Calculated properties

GaSb (F-43m) with Si on 6.25% of the Sb sites (1.1×10²¹ cm⁻³), periodic array of neutral dopants, at the undoped r2SCAN+rVV10 lattice, no spin-orbit coupling / DFT-r2SCAN (remark: not checked against measurements) / Fermi level below the valence band edge: 0.380 eV / Fermi level below the conduction band edge: 0.889 eV
sodium-doped ZnSe (F-43m) with a dopant concentration of 3.4×10²⁰ atoms/cm³ (1.56% of the zinc replaced), periodic array of neutral dopants, at the undoped r2SCAN lattice, no spin-orbit coupling / DFT-r2SCAN (remark: not checked against measurements) / Fermi level below the valence band edge (undoped host with as many holes in rigid bands): 0.091 eV / density of states at the Fermi level (undoped host with as many holes in rigid bands): 5.7e+21 per eV per cm³
crystalline germanium (Fd-3m) with 3.4×10²⁰ cm⁻³ of beryllium impurities occupying 0.781% of the lattice sites, periodic array of neutral dopants, at the undoped r2SCAN lattice, no spin-orbit coupling, conduction band edge taken at L / DFT-r2SCAN (remark: not checked against measurements) / Fermi level below the valence band edge (undoped host with as many holes in rigid bands): 0.328 eV / density of states at the Fermi level (undoped host with as many holes in rigid bands): 3.4e+21 per eV per cm³
Mg-doped GaAlAs2 (P-4m2, 6.25% of Al sites substituted, 6.8×10²⁰ cm⁻³), ordered alloy, periodic array of neutral dopants, at the undoped r2SCAN lattice, no spin-orbit coupling / HSE06 on r²SCAN geometries (remark: not checked against measurements) / Fermi level below the valence band edge (undoped host with as many holes in rigid bands): 0.188 eV / density of states at the Fermi level (undoped host with as many holes in rigid bands): 5.7e+21 per eV per cm³
γ-InSe (R3m) with As on 6.25% of the Se sites (1.1×10²¹ cm⁻³), bulk layered crystal, periodic array of neutral dopants, site beside 3 In (in its layer's lower half, along z), at the undoped r2SCAN+rVV10 lattice, site symmetry 3m, no spin-orbit coupling / LAK on r²SCAN+rVV10 geometries (remark: not checked against measurements; another form is close in energy, and other methods may prefer it) / Fermi level below the valence band edge: 0.320 eV / Fermi level below the conduction band edge: 1.314 eV
AlSb (F-43m) with a substitutional magnesium concentration of 1.1×10²¹ cm⁻³ (6.25% of the aluminum sublattice), periodic array of neutral dopants, at the undoped r2SCAN+rVV10 lattice, no spin-orbit coupling / TASK on r²SCAN geometries (remark: not checked against measurements) / Fermi level below the valence band edge (undoped host with as many holes in jellium): 0.283 eV
zinc-doped SiGe (F-43m) with a dopant concentration of 7.3×10²⁰ atoms/cm³ (3.12% of the germanium replaced), ordered alloy, periodic array of neutral dopants, at the undoped r2SCAN lattice, no spin-orbit coupling / DFT-r2SCAN (remark: not checked against measurements) / Fermi level below the valence band edge (undoped host with as many holes in rigid bands): 0.451 eV / density of states at the Fermi level (undoped host with as many holes in rigid bands): 5.5e+21 per eV per cm³
CdTe (F-43m) with Na on 1.56% of the Cd sites (2.3×10²⁰ cm⁻³), periodic array of neutral dopants, at the undoped r2SCAN+rVV10 lattice, no spin-orbit coupling / DFT-r2SCAN (remark: not checked against measurements) / Fermi level below the valence band edge: 0.076 eV / Fermi level below the conduction band edge: 1.300 eV
nitrogen-doped ZnTe (F-43m) with a dopant concentration of 2.8×10²⁰ atoms/cm³ (1.56% of the tellurium replaced), periodic array of neutral dopants, at the undoped r2SCAN+rVV10 lattice, no spin-orbit coupling / TASK on r²SCAN geometries (remark: not checked against measurements) / Fermi level below the valence band edge (undoped host with as many holes in rigid bands): 0.104 eV / density of states at the Fermi level (undoped host with as many holes in rigid bands): 4.1e+21 per eV per cm³
B-doped 3C-SiC (F-43m, 7.6×10²⁰ cm⁻³, 1.56% of Si sites substituted), periodic array of neutral dopants, at the undoped r2SCAN lattice, no spin-orbit coupling / LAK on r²SCAN geometries (remark: not checked against measurements) / Fermi level below the valence band edge: 0.102 eV / Fermi level below the conduction band edge: 2.200 eV
Nb-doped 2H-MoTe2 (P63/mmc) with 2% of Mo sites substituted (2.6×10²⁰ cm⁻³), bulk layered crystal, periodic array of neutral dopants, at the undoped r2SCAN+rVV10 lattice, no spin-orbit coupling / TASK on r²SCAN+rVV10 geometries (remark: not checked against measurements; the sampled k-points may miss some valleys) / Fermi level below the valence band edge: 0.077 eV / Fermi level below the conduction band edge: 1.142 eV
γ-polytype InSe (R3m) where Zn occupies 2% of the In sites, dopant density 3.4 × 10²⁰ cm⁻³, bulk layered crystal, periodic array of neutral dopants, site beside 3 Se and 1 In (in its layer's lower half, along z), at the undoped r2SCAN+rVV10 lattice, site symmetry 3m, no spin-orbit coupling / r²SCAN on r²SCAN+rVV10 geometries (remark: not checked against measurements; another form is close in energy, and other methods may prefer it) / Fermi level below the valence band edge: 0.220 eV / Fermi level below the conduction band edge: 1.005 eV